DFT (r2SCAN) run on CoAg₃Al₃(11-20) surface (R3m, #160), 7.1 Å film finished: surface energy γ = 1.07 J m-2
DFT (r2SCAN) run on La₂Zn₂CdGa₂ (C2/m, #12) finished: incompressibility = 64 GPa
PET-MAD-S 1.6 (machine-learned potential) run on Pd2AsTe (P21/c), (010) surface, 12.9 Å film finished: surface energy γ = 0.62 J m-2
DFT (PBEsol) run on Zr₆Al₂GaN₃ (C2/m, #12) finished: volume per atom = 16.0 Å^3/atom
DFT (r2SCAN) run on PtNiF₂(11-20) surface (R-3m, #166), 4.2 Å film finished: WF = 4.51 eV
hybrid DFT (HSE06) run on LaAg₃Sb₂ (P-3m1, #164) finished: computed Eg^dir = 0.776 eV
DFT (r2SCAN) run on PbSnO₃(11-20) surface (R-3c, #167), 11.6 Å film finished: electron affinity χ = 4.17 eV
hybrid DFT (HSE06) run on Cs4Ti3S14 (C2/c) finished: computed widest DOS gap near the Fermi level EF = 2.343 eV, computed electronic gap between occupied and empty levels = 2.343 eV
DFT (r2SCAN) run on BaCu2S2 (Pnma), neutral S vacancy (site 1 of 2), 40-atom cell finished: avg. 1NN radial relaxation around the defect (+ outward, − inward) = -0.693 Å, maximum host-atom displacement = 1.143 Å
hybrid DFT (HSE06) run on ZrTiTa₃Si₄ (P2₁, #4) finished: average DOS within approximately ±0.4 eV of the Fermi level = 0.298 states/eV per atom, Ti₂Ta₃Si₄–Zr₂Ta₃Si₄ mixing energy (P21/c endmembers as reference) = 5.352 meV atom⁻¹
DFT (r2SCAN) run on ordered PbSe₀.₇₅Te₀.₂₅ (I4/mmm, #139), neutral H at an interstitial site, 40-atom cell, from the pure elements (remark: doubtful) finished: defect formation energy = 1.11 eV
DFT (r2SCAN) run on Cs₂AgCuBr₆ (I4/mmm, #139) finished: formation energy = -1.22 eV atom⁻¹
r2SCAN+D3(BJ) run on tetragonal antiperovskite Li₂HOCl, neutral Li vacancy defect, 40-atom cell (remark: doubtful: the result may have an error that comes from the set-up or the analysis) finished: highest spin moment of any atom = 0.124 μB
r2SCAN+D3(BJ)-ATM run on Hf2ZrTaS8 (C2/m), sheet, 2 layers finished: average DOS within approximately ±0.2 eV of the Fermi level = 0.387 states/eV per atom
DFT (r2SCAN) run on MgLa₂Sn₈ (P4/mmm, #123), neutral H at an interstitial site, 33-atom cell finished: average DOS within approximately ±0.4 eV of the Fermi level = 0.490 states/eV per atom
r2SCAN+D3(BJ)-ATM run on Zr₂TaNb₃N₂ (Imma, #74) finished: computed band gap = 0.00 eV
vdW-DF-C09 run on Ba4SrSn3O12 (Im-3m), neutral H interstitial, 40-atom cell, from the pure elements (remark: doubtful: it includes the strain energy of another functional's geometry) finished: defect formation energy = -1.57 eV
rev-vdW-DF2 run on Janus SnSSe, free-standing 2D crystal, 3 layers (remark: doubtful) finished: ionization potential (IP) = 6.55 eV
WC run on Ir5Co (P2/m) finished: average DOS within approximately ±0.4 eV of the Fermi level = 1.175 states/eV per atom
hybrid DFT (HSE06) run on CaRu₆P₄ (P-6m2, #187), S on the P site (9-fold site), 1 in 12 finished: average DOS within approximately ±0.4 eV of the Fermi level = 0.326 states/eV per atom
hybrid DFT (HSE06) run on Ba₂Zr₃O₈ (C2/m, #12), Lu on the Zr site (site 1 of 2), 1 in 6 finished: computed widest DOS gap near the Fermi level EF = 4.653 eV, computed electronic gap between occupied and empty levels = 0.414 eV, net spin magnetic moment per cell = 1 μB, highest spin moment of any atom = 0.221 μB
r2SCAN+rVV10 run on monoclinic FeAsO₄ (P2₁/c, #14), Ti on the Fe site, 1 in 8 (remark: not the ground state) finished: net spin magnetic moment per cell = 34 μB, highest spin moment of any atom = 3.952 μB
DFT (r2SCAN) run on Cd₂SnGeAs₄ (I-42m, #121), neutral Sn vacancy defect, 32-atom cell finished: average DOS within approximately ±0.4 eV of the Fermi level = 0.363 states/eV per atom
LMBJ run on orthorhombic SiS2 (Ibam), Mg substituting for Si, 1 in 12 finished: net spin magnetic moment per cell = 2 μB, highest spin moment of any atom = 0.322 μB